When SiH3CH2CHCH2 adsorbed on Si-terminated MnP-type RhSi(011) (axes b < a < c) is calculated with rev-vdW-DF2 (remark: this method missed its lab check on binding energies), the ΔG_ads (harmonic approximation, 200 °C, 10 Pa) is 0.37 eV, the ΔG_ads (harmonic approximation, 300 °C, 10 Pa) is 0.66 eV and the ΔG_ads (harmonic approximation, 400 °C, 10 Pa) is 0.95 eV.

When an O atom (bonded to 2 Ga and 1 Zn; 3.77 Å from the defect) at an O vacancy (charge +2; the missing O was bonded to 1 Ga and 3 Zn; nearest metals Ga at 2.1 Å, Zn at 2.2 Å, Zn at 2.2 Å, Zn at 2.2 Å and Ga at 3.0 Å) in amorphous Ga-Zn-O with Ga:Zn = 1:1 is calculated with HSE06 on r2SCAN geometries (remark: such values missed their lab check; a learned potential made the glass; includes a lasting rearrangement of the glass; the sign means little, as η is near 1), the ¹⁷O quadrupole coupling C_Q (eQV_zz/h) is 5.78 MHz.

We ran r2SCAN+rVV10 on a wurtzite Al0.67Sc0.33N(0001) capacitor with short-circuited W(110) electrodes (thickness 6 cation layers, zigzag-chain ordering of the minority cation, bcc-W strained to the film's in-plane lattice, single domain, abrupt interfaces) (remark: not checked against measurements) and found that its mean cation–anion relative polar displacement along the plane normal in the bulk is 0.50 Å.

We ran B2GP-PLYP-D3(BJ)//ωB97X-D3(BJ) on the gas-phase dissociative ionization e⁻ + PH2(tBu) → PH2⁺ + tBu + 2 e⁻ (remark: not checked against measurements) and found that its 0 K thermochemical limit for the reaction is 12.50 eV.

We ran ωB97M-V/SMD//B3LYP-D4 on TS2 for cleavage of the Si–O bond of the SiO2 model cluster Si(OSiH3)2F-OSiH3 by HF in water (3 further explicit waters, etchant at 1 mol/L, associative path; at this point: Si-O breaks and H transfer) and found that its Si-O Wiberg bond order (bond to the leaving group) is 0.20, its IAO-derived charge of the silicon center is 2.01 e and its q_IAO(leaving O) is -0.88 e.

When V_O near the interfaces of a HfO2/SiO2 bilayer on Si(001) (2.1 Å into the amorphous SiO2 from interface 3, the second interface of SiO2 with HfO2, total charge 0, reaction: Si-Si + H2 → Si-H + H-Si) is calculated with HSE06 (remark: one path at one site in one model; may include a change elsewhere in the stack; not checked against measurements), the forward energy barrier is 1.91 eV, the activation energy of the reverse reaction is 3.49 eV and the reaction energy is -1.58 eV.

When the Va_C-B_Si associate in 4H-SiC (P6_3mc) (4H polytype, charge 0, spin 1/2, on the hexagonal site of C and the quasi-cubic site of Si, about Cs symmetry, nucleus: C with 4 Si at 1.88 Å, 1.88 Å from the atom with the most spin, mean of 2 alike) is calculated with PBEsol on HSE06 geometries, the ¹³C Fermi contact term a is 8.57 MHz, the axial component b of the carbon-13 hyperfine tensor (A∥ = a + 2b) is 3.30 MHz and the Voronoi spin population of the atom is 0.036 electrons.

When Mo on Nb's site in B-Nb2O5 (C2/c) is calculated with DD-RSH-CAM, the PL FWHM (300 K, hole capture, initial charge 0) is 0.78 eV.

We ran r2SCAN+rVV10 on the reaction Al(PMe3)* + 3 F* → Al vacancy + AlF3(PMe3)(g) at a top Al atom (originally bonded to 5 F) on surface site with coordination number 5 on α-AlF3(01-12) (periodic surface cell, 1.92 nm² in area) (remark: not checked against measurements) and found that its desorption energy (E_des) of the etch product is 6.18 eV.

When iron on a scandium site at an antiphase domain boundary lying on (111) in Al3Sc (Pm-3m) (R = 1/2[1-10]) is calculated with RPBE on r2SCAN geometries (remark: not checked against measurements; the reference site may not be converged), the segregation energy at the site closest to the fault plane (negative = bound) is -0.553 eV.

We ran r2SCAN on an O atom (bonded to 3 Ga at 1.84 to 1.98 Å) (the 3rd highest in coupling of 4 such) in amorphous In-Ga-O with In:Ga = 1:5 (non-defective cell, melt-quench realization 1) (remark: such values missed their lab check; a learned potential made the glass) and found that its ¹⁷O quadrupole coupling C_Q (eQV_zz/h) is 5.77 MHz and its quadrupolar asymmetry parameter ηQ is 0.54.

When the reaction Si-CH3 + HF → Si-F + CH4 of one molecule with one Si-CH3 bond in Si27C18O45H54 model of organosilicate glass (SiCOH) with a methyl-to-silicon ratio of 2:3 (one bond chosen as representative, 1.84 Å long, coordination 3 O + 1 C at the attacked Si and 3 H + 1 Si at the leaving C, angles to the bond at that C 110°, 111°, 111°) is calculated with PBE0-D3(BJ) on r2SCAN+rVV10 geometries (remark: the same calculation in r2SCAN+rVV10 missed its lab check on reaction energies; the glass is a bond-switching model), the E(reacted glass) + E(gas-phase by-product) − E(pristine glass) − E(gas-phase reactant) is -1.34 eV.